Calculated properties

With r²SCAN, we obtain for RbMgNiF$_{6}$ in Imma a calculated gap between occupied and unoccupied bands at the sampled k-points (may overestimate the band gap, reported as 0 below 0.1 eV) of 1.03 eV.

Calculations on CsSrVO$_{4}$ in P2$_{1}$2$_{1}$2$_{1}$ with r²SCAN yield a calculated gap between occupied and unoccupied bands at the sampled k-points (may overestimate the band gap, reported as 0 below 0.1 eV) of 4.01 eV.

With PBE, we obtain for Ca$_{2}$Co$_{7}$P$_{4}$ in Pmn2$_{1}$ a calculated gap between occupied and unoccupied bands at the sampled k-points (may overestimate the band gap, reported as 0 below 0.1 eV) of 0.00 eV.

Calculations on Sr$_{2}$Cu$_{2}$CrO$_{5}$ in Immm with r²SCAN yield a calculated gap between occupied and unoccupied bands at the sampled k-points (may overestimate the band gap, reported as 0 below 0.1 eV) of 0.00 eV.

With PBE+U, we obtain for K$_{3}$YNi$_{2}$O$_{6}$ in Pnnm a calculated gap between occupied and unoccupied bands at the sampled k-points (may overestimate the band gap, reported as 0 below 0.1 eV) of 1.60 eV.

Calculations on Sr$_{2}$Cu$_{2}$VO$_{5}$ in Immm with PBE+U yield a calculated gap between occupied and unoccupied bands at the sampled k-points (may overestimate the band gap, reported as 0 below 0.1 eV) of 0.00 eV.

With r²SCAN, we obtain for Sr$_{2}$CoB$_{6}$O$_{12}$ in R-3 a calculated gap between occupied and unoccupied bands at the sampled k-points (may overestimate the band gap, reported as 0 below 0.1 eV) of 1.85 eV.

Calculations on Cu$_{3}$CrF$_{6}$ in I4/mmm with r²SCAN yield a calculated gap between occupied and unoccupied bands at the sampled k-points (may overestimate the band gap, reported as 0 below 0.1 eV) of 0.00 eV.

With r²SCAN, we obtain for Ca$_{3}$V$_{2}$O$_{8}$ in C2/m a calculated gap between occupied and unoccupied bands at the sampled k-points (may overestimate the band gap, reported as 0 below 0.1 eV) of 3.54 eV.

Calculations on Cs2MgCoF6 in P4/mmm with PBE+U yield a calculated gap between occupied and unoccupied bands at the sampled k-points (may overestimate the band gap, reported as 0 below 0.1 eV) of 3.02 eV.

Calculations on Li$_{5}$Ti$_{2}$Ni$_{5}$O$_{12}$ in C2 with PBE+U yield a calculated gap between occupied and unoccupied bands at the sampled k-points (may overestimate the band gap, reported as 0 below 0.1 eV) of 0.57 eV.

With PBE, we obtain for Sr$_{3}$Ni$_{3}$SbAs$_{2}$ in I4$_{1}$md a calculated gap between occupied and unoccupied bands at the sampled k-points (may overestimate the band gap, reported as 0 below 0.1 eV) of 0.00 eV.

With PBE, we obtain for Ho$_{2}$Y$_{3}$Fe$_{5}$Al in Cmcm (remark: 4f levels left out) a calculated gap between occupied and unoccupied bands at the sampled k-points (may overestimate the band gap, reported as 0 below 0.1 eV) of 0.00 eV.

With PBE+U, we obtain for Ba$_{2}$Ni$_{3}$AgO$_{6}$ in Fmmm a calculated gap between occupied and unoccupied bands at the sampled k-points (may overestimate the band gap, reported as 0 below 0.1 eV) of 0.00 eV.

Calculations on Mn$_{2}$Sb$_{2}$Ga$_{2}$O$_{9}$ in Pbam with PBE+U yield a calculated gap between occupied and unoccupied bands at the sampled k-points (may overestimate the band gap, reported as 0 below 0.1 eV) of 1.45 eV.

With r²SCAN, we obtain for Os2NiO6 in R-3m a calculated gap between occupied and unoccupied bands at the sampled k-points (may overestimate the band gap, reported as 0 below 0.1 eV) of 0.00 eV.

With r²SCAN, we obtain for Cs$_{3}$Rb$_{5}$MnO$_{6}$ in Cc a calculated gap between occupied and unoccupied bands at the sampled k-points (may overestimate the band gap, reported as 0 below 0.1 eV) of 0.62 eV.

With r²SCAN, we obtain for AgFeZrO$_{4}$ in Pnma a calculated gap between occupied and unoccupied bands at the sampled k-points (may overestimate the band gap, reported as 0 below 0.1 eV) of 1.59 eV.

With r²SCAN, we obtain for CaTlNiO$_{4}$ in P2$_{1}$2$_{1}$2$_{1}$ a calculated gap between occupied and unoccupied bands at the sampled k-points (may overestimate the band gap, reported as 0 below 0.1 eV) of 0.72 eV.

With r²SCAN, we obtain for AgVO$_{2}$ in P4$_{1}$2$_{1}$2 a calculated gap between occupied and unoccupied bands at the sampled k-points (may overestimate the band gap, reported as 0 below 0.1 eV) of 0.00 eV.

Calculations on MgNi$_{2}$Al$_{2}$O$_{7}$ in C2/c with PBE+U yield a calculated gap between occupied and unoccupied bands at the sampled k-points (may overestimate the band gap, reported as 0 below 0.1 eV) of 1.70 eV.

Calculations on Ta6Co8Zn15 in Fm-3m with PBE yield a calculated gap between occupied and unoccupied bands at the sampled k-points (may overestimate the band gap, reported as 0 below 0.1 eV) of 0.00 eV.

Calculations on Na3Fe2F7 in I4/mmm with r²SCAN yield a calculated gap between occupied and unoccupied bands at the sampled k-points (may overestimate the band gap, reported as 0 below 0.1 eV) of 1.02 eV.

With PBE, we obtain for Sn2Ni2Tb in P4/nmm (remark: 4f levels left out) a calculated gap between occupied and unoccupied bands at the sampled k-points (may overestimate the band gap, reported as 0 below 0.1 eV) of 0.00 eV.